Computed values

With GGA-PBE, we obtain for B2 ScCd in Pm-3m a net magnetization of 0.00 μB/atom.
Calculations on tetragonal Lu₂O₂Te in I4/mmm with r²SCAN+rVV10 yield a net magnetization of 0.00 μB/atom.
With r²SCAN, we obtain for cubic SrNiSi (strontium nickel silicide) in P2₁3 a net magnetization of 0.00 μB/atom.
With r²SCAN, we obtain for hexagonal intermetallic GdAgIn in P6̄2m a G-modulus of 26 GPa and an E of 71 GPa.
Calculations on AuSnF8 in C2/m with GGA-PBE yield an atomic volume of 16.3 Å³ per atom.
With GGA-PBE, we obtain for cubic BeGa₂O₄ (beryllium gallium oxide) in Fd3̄m a D_calc of 5.42 g/cc, an energy relative to the most stable decomposition products of 111 meV/atom and a cohesive energy (E_coh) of 5.04 eV/atom.
Calculations on Fe4AlSi8 in P4/mmm with r²SCAN yield an atomic volume of 12.8 Å³ per atom.
Calculations on rhombohedral intermetallic Cs₃Ag₃Bi₂ in R3̄m with r²SCAN+rVV10 yield a D_calc of 6.34 g/cc, an energy relative to the most stable decomposition products of 15 meV/atom and a cohesive energy (E_coh) of 2.45 eV/atom.